Simulation summary

LaRuC2 (Cmcm, orthorhombic) by DFT (r2SCAN) => E_form -0.27 eV/atom
C6H4CsNO3 (P21/c, monoclinic) by r²SCAN+rVV10 => E_form -0.62 eV/atom
Li3NpTi2S6 (P-1, triclinic) by DFT (r2SCAN) => E_form -1.69 eV/atom
MnIn2Zr2Se6 (C2/m, monoclinic) by r²SCAN+rVV10 => E_form -1.10 eV/atom
RbNaBeCl4 (P21/m, monoclinic) by r²SCAN+rVV10 => E_form -2.05 eV/atom
La3Pt2Sn4 (C2/m, monoclinic) by DFT (r2SCAN) => E_form -0.97 eV/atom
C30H28O4S4 (P-1, triclinic) by r²SCAN+rVV10 => E_form -0.10 eV/atom
Sc2Mn3Ni (P63/mmc) by DFT (r2SCAN) => E_form -0.22 eV/atom
Rb3La2PuO6 (C2/m, monoclinic) by r²SCAN+U => E_form -2.85 eV/atom
Tl3Ce3ZrSe8 (R-3m, rhombohedral) by r²SCAN+rVV10 => E_form -1.55 eV/atom
Ta9W (P21/m, monoclinic) by DFT (r2SCAN) => E_form -0.02 eV/atom
MoNi2Rh6 (C2/m, monoclinic) by DFT (r2SCAN) => E_form -0.08 eV/atom